When an O atom (bonded to 1 Ga and 3 Zn at 1.85 to 2.05 Å) in amorphous InGaZnO₄ quenched at 3 K/ps (defect-free, melt-quenched sample 1) is calculated with LAK on r2SCAN geometries (remark: such values missed their lab check; a learned potential made the glass), the NQCC C_Q for ¹⁷O is 2.12 MHz.